Simulation summary

We ran DFT (r2SCAN) on substitutional S on the O site (SO) in β-Ga2O3 [C2/m, no. 12] (O site surrounded by 3 Ga atoms averaging 1.91 Å away, m_tot(q = +2) = 0 μB, m_tot(q = +1) = 1 μB) (remark: one charge is never the lowest (negative U); from an extrapolated curve; such values missed their lab check) and found that its structural relaxation energy of the q = +2 state from the atomic positions of the q = +1 state is 1.99 eV and its structural relaxation energy of the q = +1 state from the atomic positions of the q = +2 state is 2.49 eV.
We ran DFT (r2SCAN) on substitutional Os on the Ga site (OsGa) in zinc blende GaP (net spin moment: 2 μB for charge -1, 3 μB for charge -2) (remark: the spin is unsure; such values missed their lab check) and found that its structural relaxation energy of the q = -1 state from the atomic positions of the q = -2 state is 0.15 eV, its S (q = -1, from the q = -2 geometry) is 7.2, its accepting-mode phonon energy ħΩ for charge state -1, along the -1/-2 configuration coordinate is 18 meV, its structural relaxation energy of the q = -2 state from the atomic positions of the q = -1 state is 0.14 eV, its S (q = -2, from the q = -1 geometry) is 6.9 and its accepting-mode phonon energy ħΩ for charge state -2, along the -1/-2 configuration coordinate is 18 meV.
We ran DD-r2SCAN on a Bi–Au defect pair (BiSi–AuSi) in diamond cubic Si [Fd-3m, no. 227] (M_tot = 3 μ_B at q = +1, M_tot = 2 μ_B at q = 0, metastable state at q = 0) (remark: the spin is unsure; such values missed their lab check) and found that its structural relaxation energy of the q = +1 state from the atomic positions of the q = 0 state is 0.09 eV, its S (q = +1, from the q = 0 geometry) is 6.5, its accepting-mode phonon energy ħΩ for charge state +1, along the +1/0 configuration coordinate is 14 meV, its structural relaxation energy of the q = 0 state from the atomic positions of the q = +1 state is 0.09 eV, its S (q = 0, from the q = +1 geometry) is 6.5 and its accepting-mode phonon energy ħΩ for charge state 0, along the +1/0 configuration coordinate is 14 meV.
We ran HISS on In on Ga's site next to interstitial N in wurtzite GaN [P63mc] (net spin 1 μB at charge 0 and 0 μB at charge -1) (remark: the pair isn't bound at some charges; such values missed their lab check) and found that its structural relaxation energy of the q = 0 state from the atomic positions of the q = -1 state is 0.98 eV, its S (q = 0, from the q = -1 geometry) is 30, its accepting-mode phonon energy ħΩ for charge state 0, along the 0/-1 configuration coordinate is 30 meV, its structural relaxation energy of the q = -1 state from the atomic positions of the q = 0 state is 0.90 eV, its S (q = -1, from the q = 0 geometry) is 24 and its accepting-mode phonon energy ħΩ for charge state -1, along the 0/-1 configuration coordinate is 33 meV.
When substitutional Re on the Si site (ReSi) in zinc blende Ge0.5Si0.5 [F-43m, no. 216] is calculated with DD-RSH-CAM (remark: unreliable, as a larger cell changes the relaxation energy greatly), the lattice relaxation energy for electron capture by the 0 charge state is 0.11 eV.
When a Mo interstitial (Mo_i) in alpha-Al2O3 (net spin moment: 1 μB for charge -1, 0 μB for charge -2) is calculated with DFT (r2SCAN) (remark: one charge is never the lowest (negative U); such values missed their lab check), the structural relaxation energy of the q = -1 state from the atomic positions of the q = -2 state is 1.08 eV, the S (q = -1, from the q = -2 geometry) is 15, the accepting-mode phonon energy ħΩ for charge state -1, along the -1/-2 configuration coordinate is 59 meV, the structural relaxation energy of the q = -2 state from the atomic positions of the q = -1 state is 1.06 eV, the S (q = -2, from the q = -1 geometry) is 15 and the accepting-mode phonon energy ħΩ for charge state -2, along the -1/-2 configuration coordinate is 58 meV.
We ran DD-r2SCAN on an Al antisite on the N site (AlN) in wurtzite AlN [P63mc, no. 186] (net spin moment: 2 μB for charge +2, 3 μB for charge +1) (remark: such values missed their lab check) and found that its structural relaxation energy of the q = +2 state from the atomic positions of the q = +1 state is 1.11 eV, its S (q = +2, from the q = +1 geometry) is 29, its accepting-mode phonon energy ħΩ for charge state +2, along the +2/+1 configuration coordinate is 34 meV, its structural relaxation energy of the q = +1 state from the atomic positions of the q = +2 state is 1.41 eV, its S (q = +1, from the q = +2 geometry) is 42 and its accepting-mode phonon energy ħΩ for charge state +1, along the +2/+1 configuration coordinate is 30 meV.
When a P–Mg defect pair (PSi–MgSi) in alpha-quartz SiO2 [P3221, no. 154] (net spin moment: 1 μB for charge 0, 0 μB for charge -1) is calculated with hybrid DFT (HSE06) (remark: such values missed their lab check), the structural relaxation energy of the q = 0 state from the atomic positions of the q = -1 state is 0.89 eV, the S (q = 0, from the q = -1 geometry) is 23, the accepting-mode phonon energy ħΩ for charge state 0, along the 0/-1 configuration coordinate is 28 meV, the structural relaxation energy of the q = -1 state from the atomic positions of the q = 0 state is 1.38 eV, the S (q = -1, from the q = 0 geometry) is 32 and the accepting-mode phonon energy ħΩ for charge state -1, along the 0/-1 configuration coordinate is 36 meV.
We ran DD-r2SCAN on a F–Si defect pair (F_i–Si_C) in 4H-SiC [P63mc, no. 186] (C_k site, net magnetic moment 0 μB when the charge is +3 and 1 μB when it is +2) (remark: one charge is never the lowest (negative U); such values missed their lab check) and found that its structural relaxation energy of the q = +3 state from the atomic positions of the q = +2 state is 1.52 eV, its S (q = +3, from the q = +2 geometry) is 31, its accepting-mode phonon energy ħΩ for charge state +3, along the +3/+2 configuration coordinate is 47 meV and its accepting-mode phonon energy ħΩ for charge state +2, along the +3/+2 configuration coordinate is 39 meV.
When substitutional Ni on the Al site (NiAl) in CuAu-ordered Ga0.5Al0.5As [P-4m2, no. 115] (alloy with ordered site occupancies) is calculated with hybrid DFT (HSE06) (remark: unreliable, as a larger cell changes the relaxation energy greatly; this method missed its lab check on levels), the lattice relaxation energy for electron capture by the 0 charge state is 0.21 eV and the mean phonon energy ħω for electron capture at q = 0 is 22 meV.
We ran DFT (r2SCAN) on a vacancy of Mg in MgO [Fm-3m] (net spin 1 μB at charge -1 and 0 μB at charge -2) (remark: less sure for a partly filled level; from an extrapolated curve; such values missed their lab check) and found that its structural relaxation energy of the q = -1 state from the atomic positions of the q = -2 state is 0.53 eV and its S (q = -1, from the q = -2 geometry) is 6.6.
When substitutional N on the O site (NO) in C-type Sc2O3 (net spin moment: 0 μB for charge +1, 1 μB for charge 0) is calculated with DFT (r2SCAN) (remark: a lower electronic state was found; such values missed their lab check), the structural relaxation energy of the q = +1 state from the atomic positions of the q = 0 state is 1.60 eV and the structural relaxation energy of the q = 0 state from the atomic positions of the q = +1 state is 3.56 eV.
When a vacancy–Ti defect pair (VN–TiSi) in beta-Si3N4 (N site with Si coordination number 3 and average bond distance 1.73 Å, supercell moment 0 μB for charge +3, 1 μB for charge +2, metastable atomic arrangement for charge +3) is calculated with DD-r2SCAN (remark: one charge is never the lowest (negative U); such values missed their lab check), the structural relaxation energy of the q = +3 state from the atomic positions of the q = +2 state is 1.41 eV, the S (q = +3, from the q = +2 geometry) is 41, the accepting-mode phonon energy ħΩ for charge state +3, along the +3/+2 configuration coordinate is 31 meV, the structural relaxation energy of the q = +2 state from the atomic positions of the q = +3 state is 0.99 eV, the S (q = +2, from the q = +3 geometry) is 23 and the accepting-mode phonon energy ħΩ for charge state +2, along the +3/+2 configuration coordinate is 37 meV.
When the Zr self-interstitial (Zr_i) in baddeleyite (ZrO2) (net spin moment: 0 μB for charge +2, 1 μB for charge +1) is calculated with HISS (remark: a lower electronic state was found; such values missed their lab check), the structural relaxation energy of the q = +2 state from the atomic positions of the q = +1 state is 0.78 eV, the S (q = +2, from the q = +1 geometry) is 17, the accepting-mode phonon energy ħΩ for charge state +2, along the +2/+1 configuration coordinate is 36 meV, the structural relaxation energy of the q = +1 state from the atomic positions of the q = +2 state is 0.77 eV, the S (q = +1, from the q = +2 geometry) is 17 and the accepting-mode phonon energy ħΩ for charge state +1, along the +2/+1 configuration coordinate is 36 meV.
When a vacancy of Sb in zinc-blende GaSb [F-43m] (net spin 1 μB at charge 0 and 0 μB at charge -1) is calculated with HISS (remark: one charge is never the lowest (negative U); the same atoms are lower as another defect; from an extrapolated curve; such values missed their lab check), the structural relaxation energy of the q = 0 state from the atomic positions of the q = -1 state is 0.65 eV.
When substitutional Co on the In site (CoIn) in bixbyite In2O3 (In site with O coordination number 6 and average bond distance 2.18 Å, supercell moment 1 μB for charge +1, 2 μB for charge 0, metastable atomic arrangement for charge 0) is calculated with hybrid DFT (HSE06) (remark: a lower electronic state was found; such values missed their lab check), the structural relaxation energy of the q = +1 state from the atomic positions of the q = 0 state is 0.94 eV, the S (q = +1, from the q = 0 geometry) is 22, the accepting-mode phonon energy ħΩ for charge state +1, along the +1/0 configuration coordinate is 39 meV, the structural relaxation energy of the q = 0 state from the atomic positions of the q = +1 state is 1.04 eV, the S (q = 0, from the q = +1 geometry) is 27 and the accepting-mode phonon energy ħΩ for charge state 0, along the +1/0 configuration coordinate is 35 meV.
We ran DD-r2SCAN on a H–vacancy defect pair (H_i–Vac_O) in ordered Hf0.5Zr0.5O2 [Pc, no. 7] (on the O sublattice with 1 Hf and 2 Zr neighbours, average bond length 2.11 Å, total magnetization 0 μB for q = +1 and 1 μB for q = 0) (remark: one charge is never the lowest (negative U); such values missed their lab check) and found that its structural relaxation energy of the q = +1 state from the atomic positions of the q = 0 state is 1.01 eV, its S (q = +1, from the q = 0 geometry) is 23, its accepting-mode phonon energy ħΩ for charge state +1, along the +1/0 configuration coordinate is 36 meV, its structural relaxation energy of the q = 0 state from the atomic positions of the q = +1 state is 0.80 eV, its S (q = 0, from the q = +1 geometry) is 20 and its accepting-mode phonon energy ħΩ for charge state 0, along the +1/0 configuration coordinate is 32 meV.
We ran DFT (r2SCAN) on a F–W defect pair (F_i–W_In) in InGaZnO4 [P2/m, no. 10] (ordered-cation cell, In site, coordination number 6 (O), d_avg = 2.19 Å, M = 0 μB (q = +2), M = 1 μB (q = +1), metastable at q = +1) (remark: such values missed their lab check) and found that its structural relaxation energy of the q = +2 state from the atomic positions of the q = +1 state is 0.93 eV, its S (q = +2, from the q = +1 geometry) is 25, its accepting-mode phonon energy ħΩ for charge state +2, along the +2/+1 configuration coordinate is 31 meV, its accepting-mode phonon energy ħΩ for charge state +1, along the +2/+1 configuration coordinate is 29 meV and its full width at half maximum of the emission band at 0 K for hole capture at charge +1 is 0.45 eV.
When substitutional O (OC) in cubic diamond (C) (net spin moment: 0 μB for charge 0, 1 μB for charge -1) is calculated with DFT (r2SCAN) (remark: the spin is unsure; may be a broken-symmetry spin state; such values missed their lab check), the structural relaxation energy of the q = 0 state from the atomic positions of the q = -1 state is 0.11 eV, the S (q = 0, from the q = -1 geometry) is 1.5, the accepting-mode phonon energy ħΩ for charge state 0, along the 0/-1 configuration coordinate is 74 meV, the structural relaxation energy of the q = -1 state from the atomic positions of the q = 0 state is 0.09 eV, the S (q = -1, from the q = 0 geometry) is 1.3 and the accepting-mode phonon energy ħΩ for charge state -1, along the 0/-1 configuration coordinate is 67 meV.
When a vacancy–Sc defect pair (VO–ScHf) in monoclinic HfO2 [P21/c, no. 14] (O site surrounded by 4 Hf atoms averaging 2.20 Å away, m_tot(q = -1) = 0 μB, m_tot(q = -2) = 1 μB) is calculated with DFT (r2SCAN) (remark: the pair isn't bound at some charges; one charge would lose its carrier to a band; such values missed their lab check), the structural relaxation energy of the q = -1 state from the atomic positions of the q = -2 state is 0.68 eV, the S (q = -1, from the q = -2 geometry) is 17, the accepting-mode phonon energy ħΩ for charge state -1, along the -1/-2 configuration coordinate is 29 meV and the accepting-mode phonon energy ħΩ for charge state -2, along the -1/-2 configuration coordinate is 26 meV.
When substitutional vanadium on the Al site in rhombohedral LaAlO3 (net spin moment: 0 μB for charge +2, 1 μB for charge +1) is calculated with DFT (r2SCAN) (remark: such values missed their lab check), the structural relaxation energy of the q = +2 state from the atomic positions of the q = +1 state is 0.82 eV, the S (q = +2, from the q = +1 geometry) is 17, the accepting-mode phonon energy ħΩ for charge state +2, along the +2/+1 configuration coordinate is 39 meV, the structural relaxation energy of the q = +1 state from the atomic positions of the q = +2 state is 0.83 eV, the S (q = +1, from the q = +2 geometry) is 17 and the accepting-mode phonon energy ħΩ for charge state +1, along the +2/+1 configuration coordinate is 40 meV.
We ran hybrid DFT (HSE06) on Co on Y's site in cubic Y2O3 [Ia-3] (on the Y site with 6 O neighbours at a mean 2.28 Å, net spin 5 μB at charge +3 and 6 μB at charge +2) (remark: the same atoms are lower as another defect; may be a broken-symmetry spin state; the spin is unsure; from an extrapolated curve; such values missed their lab check) and found that its structural relaxation energy of the q = +3 state from the atomic positions of the q = +2 state is 1.15 eV and its S (q = +3, from the q = +2 geometry) is 32.
When an Al antisite on the As site (AlAs) in B3 AlAs (net spin moment: 2 μB for charge 0, 1 μB for charge -1) is calculated with HISS (remark: such values missed their lab check), the structural relaxation energy of the q = 0 state from the atomic positions of the q = -1 state is 0.31 eV, the S (q = 0, from the q = -1 geometry) is 13, the accepting-mode phonon energy ħΩ for charge state 0, along the 0/-1 configuration coordinate is 23 meV, the structural relaxation energy of the q = -1 state from the atomic positions of the q = 0 state is 0.33 eV, the S (q = -1, from the q = 0 geometry) is 12 and the accepting-mode phonon energy ħΩ for charge state -1, along the 0/-1 configuration coordinate is 26 meV.
When an O vacancy defect (VO) in rutile SnO2 [P42/mnm, no. 136] (net spin moment: 0 μB for charge +2, 1 μB for charge +1) is calculated with DD-r2SCAN (remark: from an extrapolated curve; such values missed their lab check), the structural relaxation energy of the q = +1 state from the atomic positions of the q = +2 state is 0.89 eV and the S (q = +1, from the q = +2 geometry) is 29.
When a B vacancy defect (VB) in c-BN (net spin moment: 3 μB for charge 0, 2 μB for charge -1) is calculated with DD-r2SCAN (remark: such values missed their lab check), the structural relaxation energy of the q = 0 state from the atomic positions of the q = -1 state is 0.54 eV, the S (q = 0, from the q = -1 geometry) is 4.8, the accepting-mode phonon energy ħΩ for charge state 0, along the 0/-1 configuration coordinate is 100 meV, the structural relaxation energy of the q = -1 state from the atomic positions of the q = 0 state is 0.58 eV, the S (q = -1, from the q = 0 geometry) is 4.9 and the accepting-mode phonon energy ħΩ for charge state -1, along the 0/-1 configuration coordinate is 109 meV.
When substitutional Ti on the Zn site (TiZn) in zinc blende ZnS [F-43m, no. 216] (net spin moment: 0 μB for charge +2, 1 μB for charge +1) is calculated with HISS (remark: such values missed their lab check), the structural relaxation energy of the q = +2 state from the atomic positions of the q = +1 state is 0.57 eV, the S (q = +2, from the q = +1 geometry) is 18, the accepting-mode phonon energy ħΩ for charge state +2, along the +2/+1 configuration coordinate is 31 meV, the structural relaxation energy of the q = +1 state from the atomic positions of the q = +2 state is 0.60 eV, the S (q = +1, from the q = +2 geometry) is 18 and the accepting-mode phonon energy ħΩ for charge state +1, along the +2/+1 configuration coordinate is 31 meV.
We ran DFT (r2SCAN) on substitutional Ti on the La site (TiLa) in A-La2O3 (M_tot = 1 μ_B at q = 0, M_tot = 0 μ_B at q = -1, metastable state at q = 0) (remark: the spin is unsure; such values missed their lab check) and found that its structural relaxation energy of the q = 0 state from the atomic positions of the q = -1 state is 1.06 eV.
When substitutional W on the Al site (WAl) in cubic AlSb is calculated with DD-RSH-CAM (remark: unreliable, as a larger cell changes the relaxation energy greatly), the lattice relaxation energy for electron capture by the +1 charge state is 0.16 eV.
We ran DD-r2SCAN on La on Hf's site in HfSiO4 [I41/amd] (net spin 1 μB at charge 0 and 0 μB at charge -1) (remark: such values missed their lab check) and found that its structural relaxation energy of the q = 0 state from the atomic positions of the q = -1 state is 0.95 eV, its S (q = 0, from the q = -1 geometry) is 26, its accepting-mode phonon energy ħΩ for charge state 0, along the 0/-1 configuration coordinate is 28 meV, its structural relaxation energy of the q = -1 state from the atomic positions of the q = 0 state is 1.79 eV, its S (q = -1, from the q = 0 geometry) is 51 and its accepting-mode phonon energy ħΩ for charge state -1, along the 0/-1 configuration coordinate is 31 meV.
When substitutional vanadium on the Ti site in rutile TiO2 (net spin moment: 1 μB for charge 0, 2 μB for charge -1) is calculated with DFT (r2SCAN) (remark: depends on the cell's size; from an extrapolated curve; such values missed their lab check), the structural relaxation energy of the q = -1 state from the atomic positions of the q = 0 state is 0.76 eV and the S (q = -1, from the q = 0 geometry) is 23.
We ran hybrid DFT (HSE06) on a vacancy–Be defect pair (VAs–BeGa) in zinc blende GaAs [F-43m, no. 216] (M_tot = 0 μ_B at q = 0, M_tot = 1 μ_B at q = -1, metastable state at q = 0) (remark: one charge is never the lowest (negative U); such values missed their lab check) and found that its structural relaxation energy of the q = 0 state from the atomic positions of the q = -1 state is 0.38 eV and its structural relaxation energy of the q = -1 state from the atomic positions of the q = 0 state is 0.49 eV.
When substitutional W on the Sb site (WSb) in stibnite Sb2S3 (Wyckoff position 4c, coordinated by 5 S at an average distance of 2.70 Å) is calculated with hybrid DFT (HSE06) (remark: a charge may not be stable; unreliable, as a larger cell changes the relaxation energy greatly), the lattice relaxation energy for electron capture by the +2 charge state is 0.29 eV and the mean phonon energy ħω for electron capture at q = +2 is 32 meV.